Computed values

| crystal | symmetry | functional | remark | alloy formation enthalpy from the C2/m parent compounds KCl₂ and KI₂ [meV/atom] |
|---|---|---|---|---|
| K₄ICl₇ | #1 | PBEsol+D3 | doubtful: it includes the strain energy of another functional's geometry | 47.54 |